- ordered AlP0.5Sb0.5 (space group R3m, no. 160), neutral phosphorus-site vacancy, 28-atom cell: DFT-PBE (remark: doubtful) maximum displacement of a host atom from its unrelaxed position 1.879 Å
- Ba2ZrSnO6 (space group I4/m, no. 87), neutral barium self-interstitial, 30-atom cell: DFT-PBE maximum displacement of a host atom from its unrelaxed position 0.641 Å
- GaBS2 (space group P-6m2, no. 187), neutral boron-site vacancy, 32-atom cell: rev-vdW-DF2 maximum displacement of a host atom from its unrelaxed position 0.472 Å
- beta-Nb2N, neutral niobium self-interstitial, 27-atom cell: DFT-PBEsol maximum displacement of a host atom from its unrelaxed position 0.421 Å
- YNbO4 (space group P2/c, no. 13), neutral hydrogen interstitial, 24-atom cell: DFT-PBEsol maximum displacement of a host atom from its unrelaxed position 0.219 Å
- KLiTa2O6 (space group R3, no. 146), neutral oxygen self-interstitial, 30-atom cell: DFT-PBEsol maximum displacement of a host atom from its unrelaxed position 1.036 Å
- Na2NiAlF7 (space group Imma, no. 74), neutral lithium interstitial, 44-atom cell: DFT-PBEsol maximum displacement of a host atom from its unrelaxed position 0.494 Å
- NbV3O8 (space group Cmmm, no. 65), neutral oxygen self-interstitial, 24-atom cell: DFT-r2SCAN maximum displacement of a host atom from its unrelaxed position 0.453 Å
- GeSi4C (space group Imm2, no. 44), neutral hydrogen interstitial, 30-atom cell: DFT (LDA) maximum displacement of a host atom from its unrelaxed position 0.923 Å
- Sn2SO3 (space group R-3m, no. 166), neutral tin self-interstitial, 24-atom cell: DFT-r2SCAN maximum displacement of a host atom from its unrelaxed position 0.515 Å
- LaB2C2 (space group C2/m, no. 12), neutral boron self-interstitial, 30-atom cell: DFT-PBE maximum displacement of a host atom from its unrelaxed position 0.122 Å
- Ta2WMoS8 (space group Pmm2), neutral O interstitial, 24-atom cell: PBE+D3(BJ) (remark: doubtful: the cell, or its vacuum, may be too small for this result) maximum displacement of a host atom from its unrelaxed position 0.632 Å
- fcc Ir, neutral oxygen interstitial, 27-atom cell: DFT-PBEsol maximum displacement of a host atom from its unrelaxed position 0.234 Å
- ordered Hf0.5Zr0.5C (space group R-3m, no. 166), neutral oxygen interstitial, 28-atom cell: DFT-PBEsol maximum displacement of a host atom from its unrelaxed position 0.160 Å
- Re2AlB2 (space group Cmmm, no. 65), neutral boron-site vacancy, 25-atom cell: DFT (LDA) maximum displacement of a host atom from its unrelaxed position 0.105 Å
- Nb5Sb4 (space group I4/m, no. 87), neutral oxygen interstitial, 27-atom cell: DFT-PBE maximum displacement of a host atom from its unrelaxed position 0.277 Å
- CrCS (space group Pmn21, no. 31), neutral carbon-site vacancy, 24-atom cell: DFT-PBEsol maximum displacement of a host atom from its unrelaxed position 1.255 Å
- ordered Hf0.75Zr0.25N (space group Cm, no. 8), neutral carbon interstitial, 40-atom cell: DFT-PBE maximum displacement of a host atom from its unrelaxed position 1.505 Å
- Al3BN4 (space group P-42m, no. 111), neutral hydrogen interstitial, under +2.4% of biaxial strain in the (001) plane, 32-atom cell: DFT-PBEsol maximum displacement of a host atom from its unrelaxed position 0.693 Å
- B32 LiGa, neutral lithium-site vacancy, 32-atom cell: DFT-r2SCAN (remark: doubtful) maximum displacement of a host atom from its unrelaxed position 0.349 Å
- GaInAsSb (space group P3m1), neutral Cu interstitial, 36-atom cell: DFT (LDA) maximum displacement of a host atom from its unrelaxed position 0.080 Å
- zincblende Si0.5Ge0.5 (space group F-43m, no. 216), neutral hydrogen interstitial, 32-atom cell: DFT-PBEsol maximum displacement of a host atom from its unrelaxed position 0.511 Å
- rutile-type RuO2, neutral oxygen self-interstitial, 24-atom cell: DFT-PBEsol maximum displacement of a host atom from its unrelaxed position 0.682 Å
- zincblende ZrC, neutral oxygen interstitial, 32-atom cell: DFT-r2SCAN maximum displacement of a host atom from its unrelaxed position 0.139 Å
- SnC (space group P63mc), neutral Cu interstitial, 32-atom cell: DFT-r2SCAN maximum displacement of a host atom from its unrelaxed position 0.095 Å
- AlB2-type HfB2, neutral hydrogen interstitial, under +1.6% of biaxial strain in the (0001) plane, 24-atom cell: DFT-PBEsol maximum displacement of a host atom from its unrelaxed position 0.050 Å
- LiF (space group Fm-3m), neutral O interstitial, 32-atom cell: DFT-PBEsol maximum displacement of a host atom from its unrelaxed position 0.764 Å
- Ga4Al2As5Sb (space group P3m1, no. 156), neutral arsenic self-interstitial, 36-atom cell: DFT-PBE maximum displacement of a host atom from its unrelaxed position 1.722 Å
- ordered Sc0.75In0.25N (space group R-3m, no. 166), neutral lithium interstitial, 32-atom cell: DFT-PBEsol maximum displacement of a host atom from its unrelaxed position 0.313 Å
- 2H-WSe2 (space group P63/mmc, no. 194), neutral hydrogen interstitial, under +0.8% of biaxial strain in the (0001) plane, 24-atom cell: PBE+D3(BJ) maximum displacement of a host atom from its unrelaxed position 0.087 Å
- NaSbSeTe (space group Pmn21), neutral Se interstitial, 32-atom cell: PBE+D3(BJ) maximum displacement of a host atom from its unrelaxed position 1.173 Å
- RbH (space group I4/mmm), neutral Rb interstitial, under -2% of biaxial strain in the (001) plane, 32-atom cell: DFT-PBEsol maximum displacement of a host atom from its unrelaxed position 0.657 Å